Computed values

oxygen vacancy in amorphous InGaZnO4 (cooling rate 270 K/ps), electron chemical potential at the CBM, ½O2 as the reservoir by DFT (r2SCAN) (remark: a learned potential made the glass; not checked against measurements; some of its traps are shallow in r2SCAN, and may ionise in a larger cell) => standard deviation over sites of the formation energy (charge 0) 0.43 eV